Simulation summary

At the r²SCAN level, Pd substituting for Pt (next to 12 Pt) in Pt7Cu in Fm-3m (1 in 28) shows a length of lattice vector a of 7.802 angstrom, an average distance from the dopant site to its 12 nearest neighbors of 2.756 angstrom and a per-atom volume change ΔV/V_0 of -0.122 %.
At the r²SCAN level, Li substituting for Pb in rock-salt lead monotelluride in Fm-3m (1 in 16) shows a length of lattice vector a of 6.493 angstrom, an average distance from the dopant site to its 6 nearest neighbors of 3.189 angstrom and a per-atom volume change ΔV/V_0 of -1.910 %.